DFT results

Calculations on Ga$_2$AlBSb$_4$ (space group P3m1) (biaxial ε$_∥$ = +1%, (0001) plane) with DFT (PBEsol) yield a volume of 26.3 Å³/atom.
With r2SCAN meta-GGA, we obtain for Lu$_2$Hf$_2$O$_7$ (space group C2/m) a volume of 15.6 Å³/atom.
Calculations on Cd2SeTe (space group P3m1) with r2SCAN meta-GGA yield a volume of 32.0 Å³/atom.
Calculations on Zr$_4$V$_4$Sn$_3$Ge (space group I4mm) with HSE12s yield a volume of 18.7 Å³/atom.
With PET-OMat-S (machine-learned potential), we obtain for LaLuCo$_2$Si$_2$ (space group Imma) (-2.4% [100] uniaxial strain) a volume of 18.6 Å³/atom.
Calculations on BaCaP$_2$As$_2$ (space group P$\bar{1}$) with rev-vdW-DF2 yield a volume of 25.3 Å³/atom.
Calculations on YRu$_2$Ga$_2$C (space group P4/mmm) with DFT-LDA yield a volume of 14.7 Å³/atom.
Calculations on K$_2$AuBr$_2$Cl$_2$ (space group Cmmm) with DFT (PBEsol) yield a volume of 30.8 Å³/atom.
With DFT (PBEsol), we obtain for Ni$_2$Cu$_2$Sn (space group I4mm) a volume of 12.8 Å³/atom.
Calculations on Cu2CdSnSSe3 (space group Cm) (+1% uniaxial strain along [010]) with DFT-LDA yield a volume of 22.5 Å³/atom.
With r2SCAN meta-GGA, we obtain for Sc$_2$Co$_2$MnRuGe$_4$ (space group C222) (remark: not the ground state) a volume of 15.7 Å³/atom.
Calculations on Ba$_2$MgRh (space group R3m) with SCAN yield a volume of 39.7 Å³/atom.
With HSE06 hybrid DFT, we obtain for MgCdPd$_3$Si (space group R3m) (-1.6% [1$\bar{1}$00] uniaxial strain) a volume of 16.1 Å³/atom.
With HISS, we obtain for LaBi2As (space group C2/m) a volume of 28.1 Å³/atom.
With r2SCAN meta-GGA, we obtain for La$_3$Tl$_2$Ga (space group P$\bar{3}$m1) a volume of 30.0 Å³/atom.
Calculations on SrMgZnIn2 (space group I-4m2) with MACE-MPA-0 (machine-learned potential) yield a volume of 26.8 Å³/atom.
Calculations on LiIrNiGa (space group Imm2) with BEEF-vdW yield a volume of 12.6 Å³/atom.
With r2SCAN meta-GGA, we obtain for wurtzite BeS (space group P63mc) (+1.5% biaxial strain in the (11-20) plane) a volume of 14.8 Å³/atom.
With PET-OMat-S (machine-learned potential), we obtain for ScRuNiGa (space group F$\bar{4}$3m) a volume of 14.4 Å³/atom.
Calculations on ordered Ge$_{0.375}$Si$_{0.625}$ (space group R3m) (-1.6% [0001] uniaxial strain) with GFN1-xTB (tight binding) yield a volume of 22.6 Å³/atom.
Calculations on AlB$_4$As$_5$ (space group R3m) with r2SCAN meta-GGA yield a volume of 15.4 Å³/atom.
With DFT (PBEsol), we obtain for Si$_3$Ni$_2$ (space group I4/mmm) a volume of 11.9 Å³/atom.
With HSE12, we obtain for ordered Ge$_{0.75}$Si$_{0.25}$ (space group R3m) a volume of 21.9 Å³/atom.
Calculations on CaScAg$_2$Pb$_2$ (space group P$\bar{3}$m1) with HSE06 hybrid DFT yield a volume of 24.7 Å³/atom.